trigonal Ti6O (P-31m), -3.6% (11-20) biaxial strain, out-of-plane dimension fixed
functional: PET-MAD-S 1.6 (machine-learned potential)
E(ε) − E(0): 38.24 meV/atom
average in-plane stress (tensile positive): -11.82 GPa